First-principles data

NbMoN2 (space group P-6m2), neutral H in an interstitial position (H_i), 36-atom simulation cell, with respect to the elemental phases / r2SCAN+rVV10 / E_form: 1.38 eV
SnSiGe2 (space group P1), neutral Sn vacancy (site 3 of 3), 24-atom cell, from the pure elements / WC (remark: doubtful: it includes the strain energy of another functional's geometry) / E_form: 2.54 eV